Computed values

aqueous cleavage of the Ge-Si bond of Ge(OH)2-Si on an edge of a ten-atom cage cut from silicon and capped with H, as on a (100) face, with Si elsewhere (a cluster model of SiGe) by HF, microsolvated by 3 extra waters, 1 mol/L etchant, associative route by LC-ωPBE-D3(BJ)/SMD//B3LYP-D4 (remark: this method missed its lab check; the change with temperature is unreliable; ωB97M-V's barriers for Ge and SiGe are far above those from measured etch rates) -> log10 of the per-bond transition state theory rate in s⁻¹ at 80 °C in 1 M etchant -10.9
HF attack on a Si(GeH₃)(OH)₂-GeH₃ cluster representing SiGe with Si–Ge bond rupture in aqueous medium, microsolvated by 2 extra waters, 1 mol/L etchant, associative route by ωB97M-V/C-PCM//B3LYP-D4 (remark: this method missed its lab check; the change with temperature is unreliable; ωB97M-V's barriers for Ge and SiGe are far above those from measured etch rates) -> log10 of the per-bond transition state theory rate in s⁻¹ at 80 °C in 1 M etchant 0.1
aqueous oxidation of the Si-Si bond of SiF3-SiH2BH3⁻ (a cluster model of boron-doped silicon) by HO2⁻, reactants plus 3 explicit H2O, etchant conc. 1 M, multistep oxidative route by DLPNO-CCSD(T)/CBS//B3LYP-D4 plus ωB97M-V/SMD solvation (remark: this method missed its lab check; the change with temperature is unreliable; continuum solvation is poor at so high a charge) -> log10 of the per-bond transition state theory rate in s⁻¹ at 80 °C in 1 M etchant 7.3
Ge-O bond cleavage of cluster GeH(SiH₃)₂-OH (modelling SiGe) by aqueous OH⁻, microsolvated by 3 extra waters, 1 mol/L etchant, associative route by ωB97M-V/C-PCM//B3LYP-D4 (remark: this method missed its lab check; the change with temperature is unreliable) -> log10 of the per-bond transition state theory rate in s⁻¹ at 80 °C in 1 M etchant 6.3
reaction of the OH⁻ anion with SiF₃–N(CH₃)SiH₃ (model compound for SiCN) that cleaves the Si–N linkage in water, microsolvated by 3 extra waters, 1 mol/L etchant, associative route by ωB97M-V/C-PCM//B3LYP-D4 (remark: this method missed its lab check; the change with temperature is unreliable; ωB97M-V's Si-N barriers are far below those from measured etch rates) -> log10 of the per-bond transition state theory rate in s⁻¹ at 80 °C in 1 M etchant 5.6
aqueous cleavage of the Si-P bond of SiH2(OH)-PH2 (a cluster model of phosphorus-doped silicon) by HF with H3O⁺, microsolvated by 3 additional H2O, c(preassociated etchant) = 1 mol/L, associative path by LC-ωPBE-D3(BJ)/SMD//B3LYP-D4 (remark: this method missed its lab check; the change with temperature is unreliable) -> log10 of the pseudo-first-order Eyring rate constant per bond in s⁻¹ at 80 °C and 1 mol/L preassociated etchant 3.9
cleavage of the Zn-O bond of a Zn(OH)(H₂O)₂-OZn(OH)(H₂O)₂ model cluster (oxide of In, Ga, Zn or Sn, e.g. IGZO, ITO) by oxalic acid in water, plus 3 explicit H2O, etchant conc. 1 M, route beginning with attachment of the incoming group to the metal by r2SCAN-D4/SMD//B3LYP-D4 (remark: this method missed its lab check; the change with temperature is unreliable; the metal has fewer neighbors than in many solids, so may react far more easily than its film; the metal may hold too few waters; ωB97M-V's barriers on metals are below measured ones; forms with a further bridge, which can be much lower, were left out) -> log10 of the per-bond transition state theory rate in s⁻¹ at 80 °C in 1 M etchant 7.7
the aqueous cleavage of the Ge-O bond of Ge(GeH3)2(OH)-OGeH3 (a cluster model of germanium's native oxide) by HF, 3 further explicit waters, etchant at 1 mol/L, associative path by LC-ωPBE-D3(BJ)/SMD//B3LYP-D4 (remark: this method missed its lab check; the change with temperature is unreliable) -> log10 of the per-bond transition state theory rate in s⁻¹ at 80 °C in 1 M etchant 3.7
aqueous cleavage of the Al-N bond of Al(OH)2(H2O)-NHAl(OH)2(H2O) (a cluster model of AlN) by NH2OH (by its O), plus 3 explicit H2O, etchant conc. 1 M, route beginning with attachment of the incoming group to the metal by ωB97M-V/SMD//B3LYP-D4 (remark: this method missed its lab check; the change with temperature is unreliable; the metal has fewer neighbors than in many solids, so may react far more easily than its film; the metal may hold too few waters; ωB97M-V's barriers on metals are below measured ones; forms with a further bridge, which can be much lower, were left out) -> log10 of the per-bond transition state theory rate in s⁻¹ at 80 °C in 1 M etchant 3.8
the aqueous cleavage of the Si-H bond of SiH2(SiH3)-H (a cluster model of silicon) by F⁻ with NH4⁺, 3 further explicit waters, etchant at 1 mol/L, its parts already together, associative path by LC-ωPBE-D3(BJ)/SMD//B3LYP-D4 (remark: this method missed its lab check; the change with temperature is unreliable) -> log10 of the pseudo-first-order Eyring rate constant per bond in s⁻¹ at 80 °C and 1 mol/L preassociated etchant -2.7
reaction of the HF₂⁻ anion with GaCl₂(H₂O)–NHGa(OH)₂(H₂O) (model compound for GaN) that cleaves the Ga–N linkage in water, plus 3 explicit H2O, etchant conc. 1 M, route beginning with attachment of the incoming group to the metal by ωB97M-V/C-PCM//B3LYP-D4 (remark: this method missed its lab check; the change with temperature is unreliable; the metal has fewer neighbors than in many solids, so may react far more easily than its film; the metal may hold too few waters; ωB97M-V's barriers on metals are below measured ones; forms with a further bridge, which can be much lower, were left out) -> log10 of the per-bond transition state theory rate in s⁻¹ at 80 °C in 1 M etchant 6.7
H₃PO₄ attack on a Si(OSiH₃)₂(OCH₃)-OSiH₃ cluster representing SiO₂ with Si–O bond rupture in aqueous medium, microsolvated by 3 extra waters, 1 mol/L etchant, associative route by LC-ωPBE-D3(BJ)/SMD//B3LYP-D4 (remark: this method missed its lab check; the change with temperature is unreliable; a lower path may exist) -> log10 of the per-bond transition state theory rate in s⁻¹ at 80 °C in 1 M etchant 0.6, log10 of the per-bond transition state theory rate in s⁻¹ at 160 °C in 1 M etchant 0.8
H₂O₂/NH₃ oxidation of the Si-H bond in the SiGe cluster model SiH₂(GeH₃)-H, in water, 3 additional explicit water molecules, 1 M preassociated etchant, stepwise oxidation by ωB97M-V/C-PCM//B3LYP-D4 (remark: this method missed its lab check; the change with temperature is unreliable) -> log10 of the pseudo-first-order Eyring rate constant per bond in s⁻¹ at 80 °C and 1 mol/L preassociated etchant -5.5
ZrF₃-NH₂ + H₃O⁺ acid hydrolysis reaction (aq, Zr–N cleavage, cluster model of oxidized Zr nitride surface), microsolvated by 3 additional H2O, c(etchant) = 1 mol/L, bond hydrolysis by r2SCAN-D4/SMD//B3LYP-D4 (remark: this method missed its lab check; the change with temperature is unreliable; the metal has fewer neighbors than in many solids, so may react far more easily than its film; the metal may hold too few waters; ωB97M-V's barriers on metals are below measured ones) -> log10 of the per-bond transition state theory rate in s⁻¹ at 80 °C in 1 M etchant 6.1, log10 of the per-bond transition state theory rate in s⁻¹ at 160 °C in 1 M etchant 7.5
Si-H bond cleavage of cluster SiH(GeH₃)₂-H (SiGe model) by HF(aq) with H₃O⁺(aq), 3 additional explicit water molecules, 1 M preassociated etchant, direct pathway without adduct formation by ωB97M-V/C-PCM//B3LYP-D4 (remark: this method missed its lab check; the change with temperature is unreliable) -> log10 of the pseudo-first-order Eyring rate constant per bond in s⁻¹ at 80 °C and 1 mol/L preassociated etchant -5.5
aqueous cleavage of the Ti-N bond of Ti(OH)3-NHTi(OH)3 (a cluster model of the oxidised surface of a nitride of Ti) by water (helped by NH3), microsolvated by 3 additional H2O, c(etchant) = 1 mol/L, bond hydrolysis by PBE0-D3(BJ)/SMD//B3LYP-D4 (remark: this method missed its lab check; the change with temperature is unreliable; the metal has fewer neighbors than in many solids, so may react far more easily than its film; the metal may hold too few waters; ωB97M-V's barriers on metals are below measured ones; forms with a further bridge, which can be much lower, were left out) -> log10 of the per-bond transition state theory rate in s⁻¹ at 80 °C in 1 M etchant 9.8